Computed values

With DFT (PBEsol), we obtain for Sc6Zr2HC6O (Fm-3m) a mass density of 4.61 g/cm³, an energy above the convex hull of competing phases of 2 meV per atom and a N(EF) of 0.13 per eV per atom.
Calculations on CaDyLuTa2WN6 (C2221) with r2SCAN meta-GGA yield a mass density of 12.01 g/cm³ and an energy above the convex hull of competing phases of 33 meV per atom.